DFT results

When WCl5 adsorbed on a full inhibitor layer of bis(dimethylamino)dimethylsilane (bound by SiMe2(NMe2)2 + H* → SiC4H12N* + C2H7N; 2.1 per nm²) on amorphous SiO2 with 4.1 OH per nm² (1.45 nm² cell, gas at 10 Pa) is calculated with transition-state theory on HSE06-D3(BJ)//r²SCAN+rVV10 (remark: not checked against measurements; one patch of a glass that a learned potential made; the slab has a lower form; with estimated vibrations), the log₁₀ of the equilibrium fractional surface coverage of the undissociated molecule at 400 °C, reactions excluded is -5.7.